Calculated properties

| crystal | space group | functional | density [g/cm³] | energy above competing phases [meV/atom] |
|---|---|---|---|---|
| TiNb2O5 | R-3 | r2SCAN+U | 5.22 | 32 |